{"compound": "diamond-cubic C", "system": "interstitial cobalt diffusion, neutral charge state, unpaired electrons: 1", "method": "CCSD(T) embedded in RPA+", "Em (3D) [eV]": 0.41}
{"compound": "Si2N2O", "system": "V migration by the interstitial mechanism, orthorhombic, charge +2, unpaired electrons: 3", "method": "HSE", "remark": "this method missed its lab check", "ΔEm ([0 0 1] direction) [eV]": 0.64}
{"compound": "3C-SiC", "system": "interstitial argon diffusion, neutral charge state", "method": "HSE", "remark": "r2SCAN's value in the smaller cell, where this and the later corrections are taken, differs from the larger cell's by 0.23 eV; this method missed its lab check", "Em (3D) [eV]": 1.72}
{"compound": "bulk 2H-WSe2", "system": "interstitial tin diffusion, 2+ charge state", "method": "HSE", "remark": "r2SCAN's barrier changed by -0.26 eV from the smaller supercell to the larger, so it may not be converged in the cell's size", "E_mig within the (0 0 1) plane [eV]": 1.25}
{"compound": "polar orthorhombic HfO2", "system": "interstitial beryllium diffusion, 2+ charge state", "method": "HSE", "remark": "this method missed its lab check", "ΔEm ([0 0 1] direction) [eV]": 0.87}
{"compound": "GaAlSb2", "space_group": "P-4m2", "system": "Al migration by the vacancy mechanism, charge: 3, path: the easiest", "method": "HSE06 on a learned potential's paths", "activation energy for migration [eV]": 1.77}
{"compound": "zinc-blende ZnS", "system": "interstitial helium diffusion, neutral charge state", "method": "r²SCAN", "remark": "this method missed its lab check", "Em (3D) [eV]": 0.71}
{"compound": "wurtzite ZnO", "system": "interstitial phosphorus diffusion, 3+ charge state", "method": "r²SCAN", "remark": "In r2SCAN a form with the displaced host atom further from the guest, or the host further rearranged, lies up to 0.3 eV below the lowest compact form; At the lowest form or the saddle a carrier is only weakly bound, and spreads over much of the supercell; this method missed its lab check", "E_mig (within the (0 0 1) plane) [eV]": 1.37}
{"compound": "α-quartz GeO2", "system": "interstitial zinc diffusion, 2+ charge state", "method": "HSE", "barrier to migration in the [0 0 1] direction [eV]": 0.21}
{"compound": "wurtzite AlN", "system": "interstitial hydrogen diffusion, 1- charge state", "method": "RPA+ on r²SCAN's orbitals", "remark": "this method missed its lab check", "ΔEm ([0 0 1] direction) [eV]": 1.87}
{"compound": "diamond-cubic Si", "system": "interstitial tin diffusion, 2+ charge state", "method": "HSE", "Em (3D) [eV]": 1.37}
{"compound": "Y2Mo4O15", "space_group": "P21/c", "system": "Y migration by the vacancy mechanism, charge: 3, path: the easiest", "method": "HSE06 on a learned potential's paths", "remark": "In the semilocal functional, the barrier in all three directions came out 0.31 eV below that of the easiest path, which can't be so. The two calculations each had a search of their own, and differ in their size corrections or in the hops that they took to DFT, so both are that unsure. HSE06's barrier rests on the search for the easiest path, and may be as unsure", "activation energy for migration [eV]": 2.71}
{"compound": "β-Si3N4", "system": "interstitial oxygen diffusion, neutral charge state", "method": "CCSD(T) embedded in RPA+", "remark": "this method missed its lab check", "ΔEm ([0 0 1] direction) [eV]": 1.29}
{"compound": "hexagonal La2O3", "system": "interstitial chlorine diffusion, 1- charge state", "method": "RPA+ on HSE06's orbitals", "remark": "In r2SCAN a form with the displaced host atom further from the guest, or the host further rearranged, lies up to 0.4 eV below the lowest compact form; this method missed its lab check", "E_mig (within the (0 0 1) plane) [eV]": 1.11}
{"compound": "zircon-type ZrSiO4", "system": "interstitial hydrogen diffusion, 1+ charge state", "method": "HSE", "barrier to migration in the [0 0 1] direction [eV]": 0.39}
{"compound": "AlAs", "space_group": "F-43m", "system": "P migration by the vacancy mechanism, zinc-blende, on As's site, paired with a vacancy of As, charge -1", "method": "HSE", "Em (3D) [eV]": 2.59, "energy of the highest saddle point for an impurity jump [eV]": 2.59}
{"compound": "bixbyite In2O3", "system": "interstitial chlorine diffusion, 1+ charge state", "method": "HSE", "Em (3D) [eV]": 1.53}
{"compound": "diamond-cubic Ge", "system": "interstitial vanadium diffusion, 1+ charge state, unpaired electrons: 4", "method": "RPA+ on HSE06's orbitals", "remark": "The program warned of gap_may_close", "Em (3D) [eV]": 0.64}
{"compound": "BAs", "system": "S migration by the interstitial mechanism, zinc-blende, charge 0", "method": "r²SCAN", "remark": "this method missed its lab check", "Em (3D) [eV]": 1.01}
{"compound": "zinc-blende ZnTe", "system": "interstitial magnesium diffusion, 2+ charge state", "method": "r²SCAN", "remark": "this method missed its lab check", "Em (3D) [eV]": 0.61}
{"compound": "wurtzite GaN", "system": "interstitial ruthenium diffusion, 2+ charge state", "method": "r²SCAN", "remark": "At the highest saddle the closed shell isn't the lowest electronic state; If the spin changes on the way, to 2 unpaired electrons, the barrier in r2SCAN could be as low as 2.25 eV; If the spin changes on the way, to 2 unpaired electrons, the barrier in HSE06 could be as low as 2.46 eV; this method missed its lab check", "E_mig (within the (0 0 1) plane) [eV]": 2.56}
{"compound": "Y2O3", "space_group": "Ia-3", "system": "As migration by the interstitial mechanism, bixbyite, charge -1", "method": "HSE", "Em (3D) [eV]": 1.21}
{"compound": "LaAlO3", "system": "Cl migration by the interstitial mechanism, rhombohedral, charge -1", "method": "r²SCAN", "remark": "The lowest form's or the saddle's largest moves, in the smaller cell and then in HSE06, add up to over 0.8 Å, so HSE06's value is less sure; this method missed its lab check", "Em (3D) [eV]": 1.05}
{"compound": "Pb4ZrTi3O12", "space_group": "I4mm, no. 107", "system": "interstitial lead diffusion, ion charge: 2, path: the easiest", "method": "HSE06 on a learned potential's paths", "activation energy for migration [eV]": 0.09}
{"compound": "Ba4Zr3TiO12", "space_group": "I4mm, no. 107", "system": "oxygen vacancy hopping, ion charge: -2, path: the easiest", "method": "r²SCAN on a learned potential's paths", "activation energy for migration [eV]": 1.31}
{"compound": "zinc-blende InP", "system": "diffusion of phosphorus-site selenium via phosphorus vacancies, neutral charge state", "method": "r²SCAN", "Em (3D) [eV]": 2.21, "energy of the highest saddle point for an impurity jump [eV]": 1.81}
{"compound": "BeO", "space_group": "P63mc", "system": "Zn migration by the interstitial mechanism, wurtzite, charge 0", "method": "HSE", "E_mig within the (0 0 1) plane [eV]": 1.48}
{"compound": "rock-salt CsF", "system": "cesium vacancy hopping, 1- charge state", "method": "RPA+ on HSE06's orbitals", "E_mig for a single NN jump of 4.25 Å [eV]": 0.72}
{"compound": "hcp Ti", "system": "interstitial oxygen diffusion", "method": "r²SCAN", "Em (3D) [eV]": 2.25}
{"compound": "rock-salt MgO", "system": "interstitial argon diffusion, neutral charge state", "method": "HSE", "Em (3D) [eV]": 0.46}
{"compound": "ZnSe", "space_group": "F-43m", "system": "Ta migration by the interstitial mechanism, zinc-blende, charge +2, unpaired electrons: 3", "method": "HSE", "remark": "If the spin changes on the way, to 1 unpaired electrons, the barrier in r2SCAN could be as low as 1.30 eV", "Em (3D) [eV]": 1.85}
{"compound": "β-Ga2O3", "system": "interstitial magnesium diffusion, 2+ charge state", "method": "HSE", "remark": "this method missed its lab check", "ΔEm ([0 1 0] direction) [eV]": 0.65}